At the rev-vdW-DF2 level, Mo in place of one Cu atom 3.7 Å below the Cu(110) surface shows a height of Mo above the clean surface's top atoms of -3.71 Å, a displacement of Mo from the lattice site of 0.03 Å, a distance from Mo to the nearest Cu of 2.57 Å, a Bader charge of Mo of 0.49 e and a largest displacement of a host atom of 0.11 Å.

At the rev-vdW-DF2 level, Mo in place of one Si atom in the top plane of the Si-terminated C49-TiSi2(021) surface (axes a < c < b) (remark: the real surface would probably be partly covered by its own adatoms; metastable, as the impurity lies lower away from the site) shows a height of Mo above the clean surface's top atoms of 0.11 Å, a displacement of Mo from the lattice site of 0.28 Å, a distance from Mo to the nearest Si of 2.45 Å, a distance from Mo to the nearest Ti of 2.62 Å, a Bader charge of Mo of -0.33 e and a largest displacement of a host atom of 0.18 Å.

According to rev-vdW-DF2, Ir(111) with one Ir atom 4.4 Å below the surface replaced by Mo has a height of Mo above the clean surface's top atoms of -4.39 Å, a displacement of Mo from the lattice site of 0.01 Å, a distance from Mo to the nearest Ir of 2.70 Å, a Bader charge of Mo of 1.10 e and a largest displacement of a host atom of 0.04 Å.

According to rev-vdW-DF2, Mo in place of one Ni atom 0.7 Å below the Ni-terminated δ-Ni2Si(100) surface (axes b < a < c) has a height of Mo above the clean surface's top atoms of -0.73 Å, a displacement of Mo from the lattice site of 0.52 Å, a distance from Mo to the nearest Ni of 2.39 Å, a distance from Mo to the nearest Si of 2.44 Å, a Bader charge of Mo of 0.40 e and a largest displacement of a host atom of 1.11 Å.

At the rev-vdW-DF2 level, the CsCl-type RuSi(110) slab with one Mo-for-Ru substitution 4.2 Å below its Ru/Si-terminated surface shows a height of Mo above the clean surface's top atoms of -4.17 Å, a displacement of Mo from the lattice site of 0.07 Å, a distance from Mo to the nearest Si of 2.54 Å, a distance from Mo to the nearest Ru of 2.96 Å, a Bader charge of Mo of 0.05 e and a largest displacement of a host atom of 0.11 Å.

At the rev-vdW-DF2 level, Ti(0001) with one Ti atom 4.5 Å below the surface replaced by Mo (remark: magnetic, but relaxed without spin; run without spin, though it may be magnetic) shows a height of Mo above the clean surface's top atoms of -4.51 Å, a displacement of Mo from the lattice site of 0.39 Å, a distance from Mo to the nearest Ti of 2.70 Å, a Bader charge of Mo of -1.77 e and a largest displacement of a host atom of 0.22 Å.

According to rev-vdW-DF2, substitutional Mo on one Si site 4.2 Å below the Si-terminated TaSi2(10-12) surface has a height of Mo above the clean surface's top atoms of -3.94 Å, a displacement of Mo from the lattice site of 0.27 Å, a distance from Mo to the nearest Si of 2.57 Å, a distance from Mo to the nearest Ta of 2.61 Å, a Bader charge of Mo of -0.01 e and a largest displacement of a host atom of 0.24 Å.

According to rev-vdW-DF2, substitutional Mo on one Sc site 2.6 Å below the Sc-terminated ScSi(010) surface (axes c < a < b) (remark: run without spin, though it may be magnetic) has a height of Mo above the clean surface's top atoms of -2.52 Å, a displacement of Mo from the lattice site of 0.10 Å, a distance from Mo to the nearest Si of 2.67 Å, a distance from Mo to the nearest Sc of 3.07 Å, a Bader charge of Mo of 0.16 e and a largest displacement of a host atom of 0.13 Å.

At the rev-vdW-DF2 level, substitutional Mo on one Si site 5.1 Å below the Si-terminated PtSi(011) surface (lattice constants ordered b < a < c) shows a height of Mo above the clean surface's top atoms of -4.98 Å, a displacement of Mo from the lattice site of 0.48 Å, a distance from Mo to the nearest Pt of 2.54 Å, a distance from Mo to the nearest Si of 2.56 Å, a Bader charge of Mo of 0.86 e and a largest displacement of a host atom of 0.61 Å.

At the rev-vdW-DF2 level, Rh(100) with one Rh atom 1.8 Å below the surface replaced by Mo shows a height of Mo above the clean surface's top atoms of -1.75 Å, a displacement of Mo from the lattice site of 0.07 Å, a distance from Mo to the nearest Rh of 2.59 Å, a Bader charge of Mo of 1.01 e and a largest displacement of a host atom of 0.02 Å.

At the rev-vdW-DF2 level, Mo_Al in γ-TiAl(110) (Al termination, depth 2.7 Å) (Miller indices in the 4-atom cell setting) shows a height of Mo above the clean surface's top atoms of -2.75 Å, a displacement of Mo from the lattice site of 0.01 Å, a distance from Mo to the nearest Ti of 2.76 Å, a distance from Mo to the nearest Al of 2.80 Å, a Bader charge of Mo of -1.47 e and a largest displacement of a host atom of 0.09 Å.

According to rev-vdW-DF2, substitutional Mo on one Si site 0.4 Å below the Si-terminated NbSi2(10-12) surface has a height of Mo above the clean surface's top atoms of -0.11 Å, a displacement of Mo from the lattice site of 0.53 Å, a distance from Mo to the nearest Si of 2.50 Å, a distance from Mo to the nearest Nb of 2.62 Å, a Bader charge of Mo of -0.03 e and a largest displacement of a host atom of 1.06 Å.